DFT results

Within DFT (r2SCAN), the (211) surface of Tl2Ni2O7 (Fd-3m) (no spin) is found to have a surface energy of 1.27 J m-2.

Within DFT (r2SCAN), AuZn (3-1-21) (P31m) is found to have a surface energy of 0.97 J m-2.

Within DFT (r2SCAN), the (10-12) surface of MnFeCo (P-3m1) is found to have a surface energy of 2.25 J m-2.

Within DFT (r2SCAN), Mg2SiO4 (11-21) (P-3m1) (remark: may be polar) is found to have a surface energy of 1.64 J m-2.

The (111) surface of InVO4 (P-1) was studied in DFT (r2SCAN), where its surface energy equals 0.81 J m-2.

Within DFT (r2SCAN), GeSe2S (1 0 1) (Pna2_1) is found to have a surface energy of 0.33 J m-2.

BiGaO3 (0 1 2) (Pmc2_1) was studied in DFT (r2SCAN), where its surface energy equals 0.85 J m-2.

AgAuNb4Br4F24 (1 0 1) (P-1) was studied in r²SCAN+rVV10, where its surface energy equals 0.17 J m-2.

Within r²SCAN+rVV10, NaFeSe2 (02-21) (R3) (remark: perhaps lowered by a distortion) is found to have a surface energy of 0.50 J m-2.

Within r²SCAN+rVV10, the (331) surface of Cu2P (Fm-3m) is found to have a surface energy of 1.20 J m-2.

Er3Ni4Ge4 (1 2 1) (Immm) (no spin) was studied in DFT (r2SCAN), where its surface energy equals 1.33 J m-2.

Within DFT (r2SCAN), Nb2Mn3Si (0001) (P6_3/mmc) is found to have a surface energy of 2.46 J m-2.

Within DFT (r2SCAN), KMnP (10-11) (P6_3/mmc) is found to have a surface energy of 0.53 J m-2.

The (102) surface of BaMgS2 (Pnma) was studied in r²SCAN+rVV10, where its surface energy equals 0.69 J m-2.

Within DFT (r2SCAN), Li2O (10-10) (P6_3/mmc) (remark: perhaps lowered by a distortion) is found to have a surface energy of 1.97 J m-2.

FeF3 (1 0 0) (P2_1/m) was studied in r²SCAN+U, where its surface energy equals 0.39 J m-2.

Within DFT (r2SCAN), Sr2FeRuO6 (1 1 -1) (C2/m) (remark: may be polar) is found to have a surface energy of 1.25 J m-2.

HfNbMn3Ga (20-23) (P6_3mc) was studied in DFT (r2SCAN), where its surface energy equals 2.26 J m-2.

Ba2AsN3 (0 1 1) (Cmcm) was studied in DFT (r2SCAN) (remark: may be polar), where its surface energy equals 0.71 J m-2.

Within DFT (r2SCAN), the (110) surface of LuFe4P2 (P42/mnm) is found to have a surface energy of 1.78 J m-2.

The (311) surface of MoMn (Fd-3m) was studied in DFT (PBEsol), where its surface energy equals 3.04 J m-2.

FeTaO4 (0 0 1) (Cm) was studied in DFT (r2SCAN) (remark: may be polar), where its surface energy equals 0.57 J m-2.

Within DFT (PBEsol), Tl2SnS2 (0 1 0) (Fddd) is found to have a surface energy of 0.18 J m-2.

Within DFT (r2SCAN), HgNiO3 (0001) (R-3c) is found to have a surface energy of 0.78 J m-2.

Within DFT (r2SCAN), Mn3Co4Ge (1 1 3) (P4/mmm) is found to have a surface energy of 2.24 J m-2.

Within r²SCAN+rVV10, Zn2ScAlSeS4 (10-11) (R3m) is found to have a surface energy of 0.58 J m-2.

Within DFT (r2SCAN), Y4N2Se2S (3 1 -2) (C2/m) is found to have a surface energy of 0.72 J m-2.

Cs5CBr4 (1 0 0) (P-1) was studied in DFT (r2SCAN), where its surface energy equals 0.15 J m-2.

Mg3V7Si5O20 (1 1 -1) (C2/m) was studied in r²SCAN+U (remark: may be polar), where its surface energy equals 1.92 J m-2.

Within r²SCAN+rVV10, PbBiTe3 (02-21) (R-3) is found to have a surface energy of 0.14 J m-2.

P3O7 (1 0 0) (Pnma) was studied in r²SCAN+rVV10, where its surface energy equals 0.39 J m-2.

Pb2ScOsO6 (1 0 0) (C2/m) was studied in DFT (r2SCAN), where its surface energy equals 0.92 J m-2.